Computed values

the reaction RuO(Cp)* → Ru(Cp)* + O* on Ru(0001)
functional: RPBE//rev-vdW-DF2
activation barrier from the adsorbed reactant: 0.14 eV

decomposition step of surface-bound cyclic C(CCH3)CHCHCHCH to cyclic C(CCH3)CCHCHCH plus adsorbed H on Al/Ni-terminated NiAl(110)
functional: r²SCAN+rVV10//rev-vdW-DF2
remark: the same calculation in rev-vdW-DF2 missed its lab check
activation barrier from the adsorbed reactant: 0.52 eV

AlF2(ads) → AlF(ads) + F(ads) on the Rh(211) surface
functional: rev-vdW-DF2
remark: this method missed its lab check
activation barrier from the adsorbed reactant: 0.74 eV

bond scission HCOOH(a) → HCOO(a) + H(a) on Mo(110) with an ethylbenzene adlayer of 1.7 molecules/nm², 1.75 nm² cell, PhEt: ethylbenzene
functional: RPBE//rev-vdW-DF2
remark: the search may have missed a lower arrangement of the layer
activation barrier from the adsorbed reactant: 0.64 eV
reverse activation barrier from the separately adsorbed products: 1.81 eV

reaction Ir(MeCp)(chd)* → Ir(chd)* + (MeCp)* on Ir(211), chd: 1,3-cyclohexadiene
functional: RPBE//rev-vdW-DF2
activation barrier from the adsorbed reactant: 0.74 eV
energy of the transition state relative to the gas-phase reactant: -1.21 eV

decomposition CHC* → C2* + H* over Al-terminated γ-TiAl(110)
functional: optB88-vdW//rev-vdW-DF2
remark: the same calculation in rev-vdW-DF2 missed its lab check
activation barrier from the adsorbed reactant: 1.25 eV

the reaction Al(C2H5)Cl2* → Al(C2H5)Cl* + Cl* on Al-terminated θ-CuAl2(001)
functional: r²SCAN+rVV10//rev-vdW-DF2
remark: the same calculation in rev-vdW-DF2 missed its lab check
activation barrier from the adsorbed reactant: 0.44 eV
energy of the transition state relative to the gas-phase reactant: -1.37 eV

the reaction CoCp(CO)2* → CoCp(CO)* + CO* on Co(0001)
functional: optB88-vdW//rev-vdW-DF2
remark: the same calculation in rev-vdW-DF2 missed its lab check
activation barrier from the adsorbed reactant: 0.13 eV
energy of the transition state relative to the gas-phase reactant: -2.32 eV